Computed values

- TiRhAuSn (space group F-43m): DFT (r2SCAN) volume per atom 17.0 Å^3/atom
- Ta5VCoSb (space group Pmm2): r2SCAN+rVV10 net magnetization 0.32 μB/atom
- Rh2Co3PtAl2 (space group Pmmm): DFT (r2SCAN) heat of formation -0.42 eV atom⁻¹
- orthorhombic CsPbBr3 (space group Pnma): SCAN me* 0.70 m0
- YI3, nanosheet: DFT (r2SCAN) computed bandgap 2.39 eV
- HfCr3C2N2 (space group R-3m): PET-OMat-S (machine-learned potential) (remark: not the ground state; without LO-TO splitting) maximum zone-center phonon frequency (no LO-TO splitting) 634 cm⁻¹
- Au3InSnBi (space group R3): PET-OMAD-S (machine-learned potential) bulk modulus 84 GPa
- TaMo (space group C2/m): DFT-LDA computed bandgap 0.00 eV